{"compound": "IrTa7", "space_group": "Pm-3", "method": "SevenNet-0 (machine-learned potential)", "cell volume per atom [Å^3/atom]": 18}
{"compound": "NiAg5In4", "space_group": "C2/m", "system": "-1.2% biaxial strain in the (001) plane", "method": "r2SCAN meta-GGA", "calculated energy band gap [eV]": 0.0}
{"compound": "LaIr2Ga2", "space_group": "P4/nmm", "method": "PET-OMat-S (machine-learned potential)", "lowest zone-center optical phonon frequency (negative if imaginary) [cm^-1]": 36.00}
{"compound": "AlPt2Cr", "space_group": "P4/mmm", "method": "r2SCAN meta-GGA", "cell volume per atom [Å^3/atom]": 15}